DFT results

BaAg₂ZnSb (Imm2)
functional: PET-MAD-S 1.6 (machine-learned potential)
formation energy: -0.40 eV/atom

Hf₆RuGa₂ (P-62m), external pressure of 8 GPa
functional: r²SCAN
density of states within about 0.2 eV of the Fermi level: 0.854 states/eV per atom

Ta₂CoIrGe₂ (Pmc2₁)
functional: r²SCAN
remark: doubtful: the average over energy may be far from the value at the Fermi level itself, and can even change the other way
density of states within about 0.4 eV of the Fermi level: 0.387 states/eV per atom

RuO₄ (ruthenium tetroxide) (C2/c)
functional: HSE06+D3
volume: 16.4 Å³/atom

Ta₅V₃ (P4/mmm)
functional: RPA@r2SCAN
formation energy: 0.03 eV/atom

Fe5Si7 (I4mm)
functional: PBEsol+DMFT
largest lasting moment of a d shell in the paramagnet: 0.448 μB
largest instantaneous moment of a d shell: 1.701 μB
mass enhancement of the quasiparticles: 1.521

C₄H₉AsO₄S (Pc)
functional: rVV10
remark: doubtful
hole mass (harmonic mean over directions): 1.669 m_e

MoPd6Au2 (C2/m)
functional: MACE-MPA-0 (machine-learned potential)
lowest optical phonon at the zone centre (negative if imaginary): 69.36 cm⁻¹